With r2SCAN+SOC, we obtain for SnPbGe7Si (Cm) a formation enthalpy of 0.1 eV atom⁻¹.
With HSE, we obtain for Ba2SrIn2 (P-3m1) a minimum optical phonon frequency ω_min at the Γ point (imaginary modes negative) of 53.74 cm-1.
Calculations on Pb2SnSe2Te (No. 164) (+4.5% biaxial strain in the (10-10) plane) with TM yield a total energy per atom referenced to zero strain of 24.57 meV/atom and a mean in-plane stress σ∥ (positive = tensile) of 2.865 GPa.
Calculations on ZnSc2InN (No. 123) with rev-vdW-DF2 yield a formation enthalpy of -0.8 eV atom⁻¹.
With r²SCAN, we obtain for Ga2AlN3 (P3m1) (remark: without LO-TO splitting) a top zone-centre optical mode of 768 cm-1.
Calculations on CoAg5 (No. 65) with PET-OMat-S (machine-learned potential) (remark: not the ground state) yield a minimum optical phonon frequency ω_min at the Γ point (imaginary modes negative) of 90.43 cm-1.
Calculations on Cs3TaS2Se2 (No. 42) (+2% biaxial strain in the (001) plane) with DD-r2SCANH yield a calculated band-gap energy of 4.6 eV.
With PET-MAD-S 1.6 (machine-learned potential), we obtain for Mg4LaY (No. 216) (-1.5% biaxial strain in the (110) plane) a total energy per atom referenced to zero strain of 2.975 meV/atom and a mean in-plane stress σ∥ (positive = tensile) of -1.194 GPa.
With revPBE0+SOC, we obtain for In2Al5As4Sb3 (No. 160) an atomic volume of 27 Å3/atom.
With SCAN, we obtain for TaRu (No. 65) an electronic DOS in a window of about ±0.4 eV centered on the Fermi energy of 0.739 states/eV per atom.
With LDA, we obtain for ordered In0.6Al0.4Sb0.6As0.4 (No. 160) (at 1.5 GPa) an atomic volume of 28 Å3/atom.
With SevenNet-0 (machine-learned potential), we obtain for V2CSn MAX phase an atomic volume of 13 Å3/atom.